Simulation summary

Within r2SCAN meta-GGA, potassium nitrate-III is found to have a maximum electromechanical coupling coefficient k_t² of 14.1 %, a highest longitudinal piezoelectric charge constant of 25.9 pC/N, a highest longitudinal piezoelectric stress constant of 0.29 C/m², a largest transverse piezoelectric stress coefficient e31,f of a film clamped in plane of 0.23 C/m², a g_33,max of 636.5 mV m/N and a maximum energy harvesting figure of merit e31,f²/ε of 1.4 GPa.

AgAlGeSe4 in No. 82 was studied in r2SCAN meta-GGA, where its maximum electromechanical coupling coefficient k_t² equals 0.5 %, its highest longitudinal piezoelectric charge constant equals 3.4 pC/N, its highest longitudinal piezoelectric stress constant equals 0.15 C/m², its g_33,max equals 43.0 mV m/N, its hydrostatic piezoelectric charge coefficient equals 0.0 pC/N and its largest shear component of the piezoelectric tensor d_ij equals 6.8 pC/N.

Within r2SCAN meta-GGA, K3Ta3O6(BO3)2 in P-62m is found to have a maximum electromechanical coupling coefficient k_t² of 0.2 %, a highest longitudinal piezoelectric charge constant of 1.7 pC/N, a highest longitudinal piezoelectric stress constant of 0.36 C/m², a largest transverse piezoelectric stress coefficient e31,f of a film clamped in plane of 0.49 C/m², a g_33,max of 9.6 mV m/N and a maximum energy harvesting figure of merit e31,f²/ε of 1.3 GPa.

RbAlSiO4 in Pna21 was studied in r2SCAN meta-GGA, where its maximum electromechanical coupling coefficient k_t² equals 1.6 %, its highest longitudinal piezoelectric charge constant equals 4.6 pC/N, its highest longitudinal piezoelectric stress constant equals 0.35 C/m², its largest transverse piezoelectric stress coefficient e31,f of a film clamped in plane equals 0.39 C/m², its g_33,max equals 74.9 mV m/N and its maximum energy harvesting figure of merit e31,f²/ε equals 2.6 GPa.